Calculated properties

## BaAs2Sb in C2/m
HLE17 results
mh* (harmonic average over directions): 1.071 m_e

## K4Pd2SO5 in Cm
DFT-PBEsol results
remark: doubtful
mh* (harmonic average over directions): 1.764 m_e

## B5N3PAs in Imm2
DFT-PBEsol results
remark: doubtful: the gap is so narrow that the bands may be inverted
mh* (harmonic average over directions): 0.227 m_e

## CaAg2SiS3Se in P1
DFT (r2SCAN) results
mh* (harmonic average over directions): 0.393 m_e

## Ba2HgAsSb in P2_1/m
BLYP results
remark: doubtful: the gap is so narrow that the bands may be inverted
mh* (harmonic average over directions): 0.091 m_e

## Mg2CdC3N6 in C2/m
DFT (LDA) results
mh* (harmonic average over directions): 0.957 m_e
max. Γ phonon freq. (computed cell): 2146 cm-1
excess enthalpy over a mechanical mixture of R-3m MgCN2 and R-3m CdCN2: 4.503 meV/atom

## BiSb3STe5 in R3m
SCAN+rVV10 results
remark: doubtful: the gap is so narrow that the bands may be inverted
mh* (harmonic average over directions): 0.250 m_e

## YScInN3 in P3m1
DFT (LDA) results
remark: doubtful
mh* (harmonic average over directions): 0.412 m_e